First-principles data

r2SCAN+rVV10 predicts that a neutral Si atom on C's site in H-saturated diamond(111) (slab model with a 0.88 nm² lateral cell) has an average Si–host bond length in the topmost atomic layer of 1.77 Å, a mean Si–host bond distance with Si in the 2nd atomic layer of 1.77 Å, an avg. Si-host bond length (Si in atomic layer 3) of 1.74 Å, a fourth-layer mean Si–host bond length of 1.72 Å and a mean length of the Si atom's bonds to the host (in the eighth atomic layer) of 1.72 Å.